## aqueous equilibrium [NbO(OH)4(H2O)]⁻ + C4H6O6 ⇌ [NbO(C4H4O6)(OH)2]⁻ + 3 H2O, ligand, in any protonation state: L-tartrate
ωB97M-V/SMD//B3LYP-D4 with 12 explicit outer waters plus a DLPNO-CCSD(T) correction found without them results
remark: not checked against measurements, and ωB97M-V/SMD's mean absolute error on binding constants is 1.8 log units
log10 of the equilibrium constant at 25 °C: 9.9

## ditantalum boride (Ta2B) [I4/mcm, tetragonal], r2SCAN-relaxed structure
r²SCAN + Boltzmann transport with a constant mean free path results
remark: this method missed its lab check; the lattice has imaginary phonons at 295 K in one or more functionals; so anisotropic that a polycrystal's value can lie far from the mean
ordinary weak-field Hall coefficient at 295 K (negative if electron-like) (field along a): -1.44 ×10⁻¹⁰ m³/C
ordinary weak-field Hall coefficient at 295 K (negative if electron-like) (field along c): 0.401 ×10⁻¹⁰ m³/C
ordinary weak-field Hall coefficient at 295 K (negative if electron-like) (averaged over directions): -0.823 ×10⁻¹⁰ m³/C

## polar orthorhombic (Pca21) Hf0.5Zr0.5O2 with Mg on 3.12% of the cation sites and compensating vacancies on 1.56% of the O sites, ε = -2% (biaxial), (111) film, Zr16Hf15MgO63 SQS supercell, uniform P reversal, oxygen moving across the cation planes via a Pbcm structure
r²SCAN results
remark: not checked against measurements
switching barrier: 142.5 meV per formula unit
energy of the reversed state relative to the start, with the dopants left in place: 1.9 meV per formula unit
spontaneous polarization (half the charge switched along c): 66.1 μC/cm²

## wurtzite ZnO with In on 12.5% of the cation sites and compensating vacancies on 6.25% of the cation sites, stress-free, one quasi-random Zn39In6O48 cell
HSE results
remark: not checked against measurements
lattice constant a: 3.308 Å
lattice constant c: 5.175 Å

## AlFI2_ads → AlI2_ads + F_ads on aluminum-terminated Al3Ti(110)
harmonic transition-state theory on rev-vdW-DF2 results
remark: this method missed its lab check on barriers
log10 of the forward rate constant in s⁻¹ (200 °C): 7.5
log10 of the forward rate constant in s⁻¹ (300 °C): 8.5
log10 of the forward rate constant in s⁻¹ (400 °C): 9.2
log10 of the backward rate constant in s⁻¹ (300 °C, per site at unit coverages): 11.2
log10 of the reaction probability per collision from the gas (300 °C): 0.0

## hexagonal La2O3 [P-3m1], Mn on La's site, net spin 2 μB at charge +4 and 1 μB at charge +3
r²SCAN results
remark: the spin is unsure; may be a broken-symmetry spin state; one charge would lose its carrier to a band; the host also self-traps holes; such energies were too low in their lab check
vertical photoionization energy (hole release from charge +4): 0.39 eV

## gas-phase HCl activation by IrCl(CO)2 through oxidative addition to yield IrHCl2(CO)2
ωB97X-D3(BJ) results
Hirshfeld charge on the Ir in the first reactant: 0.11 e
Cl-H distance (reacting bond in the second reactant): 1.28 Å
Cl-H Mayer bond order (reacting bond in the second reactant): 0.99
Hirshfeld charge on the Cl in the second reactant: -0.13 e

## clean Si(001)-2×1, strained by −1.5% in its plane, reaction Bi (adatom) + Si (top layer) → Bi (top layer) + Si (adatom) (incorporation of an adatom), 2.29 nm² cell
RPBE//r²SCAN+rVV10 results
remark: not checked against measurements
incorporation energy (negative if favourable): 0.04 eV

## the gas-phase dissociative electron attachment e⁻ + Mg(SH)2 → Mg(SH)⁻ + SH
B2GP-PLYP-D3(BJ)//ωB97X-D3(BJ) results
remark: not checked against measurements
thermochemical threshold energy at 0 K: 2.14 eV

## amorphous GaZnO_x (Ga/Zn = 1/5), Zn atom (bonded to 4 O at 1.93 to 2.08 Å), pristine, quenched model 2
HSE06 on r²SCAN geometries results
remark: such values missed their lab check; a learned potential made the glass
quadrupole coupling C_Q of ⁶⁷Zn: 18.9 MHz

## vanadium aluminium carbide (V2AlC) [P63/mmc, hexagonal], neutral vacant aluminum site
RPBE on r²SCAN geometries results
remark: not checked against measurements
formation energy (against bulk Al): 2.66 eV

## surface step NH3* + O* → NH2* + OH* on the Al/Sc-terminated (111) face of Al3Sc
rev-vdW-DF2 results
remark: this method missed its lab check
activation barrier from the separately adsorbed reactants: 1.21 eV

## a-Al2O3/(-201) β-Ga2O3 heterostructure, mean line of the regular O atoms inside the β-Ga2O3 in a stack
PBEsol ΔSCF on HSE06 geometries results
remark: one small model of the interface; the glass has partly ordered
core-level O 1s binding energy (from the valence band maximum of β-Ga2O3, calibrated to one measured line): 528.88 eV

## the aqueous equilibrium [ZnCl3(H2O)]⁻ ⇌ [ZnCl3(OH)]²⁻ + H⁺
ωB97M-V/SMD//B3LYP-D4 with 12 explicit outer waters results
remark: this method missed its lab check; the method's mean absolute error on like measurements is 1.6 log units
pKa at 25 °C: 8.7
standard Gibbs energy of reaction at 25 °C: 49.5 kJ/mol

## 3C-carborundum [F-43m, cubic], complex of hydrogen in an interstitial position and a vacant carbon site, 3C polytype, charge 0, spin 1/2, about C2v symmetry, nucleus: Si with 4 C at 1.87 to 1.89 Å, 3.0 Å from the atom with the most spin, mean of 4 alike
PBEsol on HSE06 geometries results
remark: another electronic state than HSE06's; the isotropic part lacks core polarization
isotropic ²⁹Si hyperfine coupling a: -0.09 MHz
axial ²⁹Si hyperfine coupling b (A∥ = a + 2b): 0.13 MHz

## α-cristobalite SiO2(101) with 2.4 OSiMe3 and 2.4 OH per nm², surface Si atom (bonded to O and 2 C, and to C of the adsorbate; 1.4 Å below the adsorbate-free surface's top heavy atom) beside reacted hexafluorobutadiene (turned into C5H3F6 (with CH3 from the slab, on Si)), coverage 0.61 per nm²
HSE06 ΔSCF on r²SCAN+rVV10 geometries results
remark: its lab check passed, but had no case like this; one of several forms of this termination; other products may be lower
core-level Si 2p3/2 binding energy (from the vacuum level of the adsorbate-free surface, calibrated to one measured line): 106.23 eV
core-level Si 2p3/2 binding-energy shift (relative to the substrate's own line): -1.64 eV